When a missing arsenic atom near the interface of Al0.25Ga0.75As coherently grown on GaAs(001) (5.0 Å into Al0.25Ga0.75As from interface 1, local environment 1 Al + 3 Ga) is calculated with HSE06 (remark: one site in one model; a metastable level; includes a wider rearrangement of the stack; not converged with the cell's size; this method missed its lab check), the energy of the -1/-2 transition level relative to the valence-band edge of GaAs is 1.18 eV, the (-1/-2) charge transition level below the CBM of GaAs is 0.06 eV, the energy of the -1/-2 transition level relative to the valence-band edge of Al0.25Ga0.75As is 1.32 eV and the (-1/-2) charge transition level below the CBM of Al0.25Ga0.75As is 0.25 eV.